* Ba2OSe (space group No. 62): r2SCAN+rVV10 shear modulus G 21 GPa, modulus of elasticity 53 GPa
* K2ZrSb2Se6 (space group C2/m): r2SCAN+rVV10 shear modulus G 18 GPa, modulus of elasticity 47 GPa